Simulation summary

WSr3O6 in Cmce / r²SCAN+U / theoretical density: 6.19 g/cm^3 / decomposition energy (negative if stable): 16 meV per atom
TiO2 in Pbcn / r²SCAN / theoretical density: 4.29 g/cm^3 / decomposition energy (negative if stable): 16 meV per atom / atomization energy per atom: 6.77 eV/atom; vs experiment: TiO2 (phase not stated): cohesive energy = 1913 kJ/mol (standard enthalpy of atomisation at 298 K); TiO2 (tetragonal): density = 4.26 g/cm³ (colourless tetragonal form)
W3SnO9 in P6/mmm / r²SCAN / theoretical density: 7.51 g/cm^3 / decomposition energy (negative if stable): 47 meV per atom / atomization energy per atom: 6.15 eV/atom / DOS at the Fermi level: 0.18 per eV per atom
tetragonal perovskite SnTiO3 in P4mm / r²SCAN+U / theoretical density: 5.37 g/cm^3 / decomposition energy (negative if stable): 100 meV per atom
Tl4RaSe7 in Pmn21 / r²SCAN+rVV10 / theoretical density: 7.20 g/cm^3 / decomposition energy (negative if stable): 63 meV per atom / atomization energy per atom: 3.09 eV/atom
Al3LiSi6 in Pmma / r²SCAN / theoretical density: 2.30 g/cm^3 / decomposition energy (negative if stable): 98 meV per atom / atomization energy per atom: 4.01 eV/atom / DOS at the Fermi level: 0.19 per eV per atom
MgZr2N3 in Cmmm / r²SCAN / theoretical density: 5.95 g/cm^3 / decomposition energy (negative if stable): 3 meV per atom / atomization energy per atom: 6.32 eV/atom / DOS at the Fermi level: 0.16 per eV per atom
Ni2Pd5 in I4/mmm / r²SCAN / theoretical density: 11.21 g/cm^3 / decomposition energy (negative if stable): 27 meV per atom / atomization energy per atom: 4.25 eV/atom / DOS at the Fermi level: 1.09 per eV per atom
Mn2CoB in Pnma / r²SCAN / theoretical density: 7.15 g/cm^3 / decomposition energy (negative if stable): 181 meV per atom / atomization energy per atom: 4.51 eV/atom / DOS at the Fermi level: 0.55 per eV per atom
In5YAs6 in Cm / r²SCAN / theoretical density: 5.23 g/cm^3 / decomposition energy (negative if stable): 129 meV per atom / atomization energy per atom: 3.28 eV/atom
ZnNO2F3 in P63/m / r²SCAN+rVV10 / theoretical density: 3.23 g/cm^3 / decomposition energy (negative if stable): 85 meV per atom / atomization energy per atom: 3.46 eV/atom
Sb2B3N3 in P321 / r²SCAN+rVV10 / theoretical density: 3.72 g/cm^3 / decomposition energy (negative if stable): 56 meV per atom / atomization energy per atom: 5.86 eV/atom
ScHf2Ta3C6 in C2/m / r²SCAN / theoretical density: 12.03 g/cm^3 / decomposition energy (negative if stable): -6 meV per atom / atomization energy per atom: 8.11 eV/atom / DOS at the Fermi level: 0.22 per eV per atom
ZnHgS2 in I-42d / r²SCAN+rVV10 / theoretical density: 6.18 g/cm^3 / decomposition energy (negative if stable): 25 meV per atom / atomization energy per atom: 2.73 eV/atom
AgTe3 in R-3m / r²SCAN+rVV10 / theoretical density: 7.36 g/cm^3 / decomposition energy (negative if stable): 74 meV per atom / atomization energy per atom: 2.63 eV/atom / DOS at the Fermi level: 0.59 per eV per atom
YSc6Se8 in Fm-3m / r²SCAN / theoretical density: 5.03 g/cm^3 / decomposition energy (negative if stable): 24 meV per atom / atomization energy per atom: 5.15 eV/atom / DOS at the Fermi level: 0.45 per eV per atom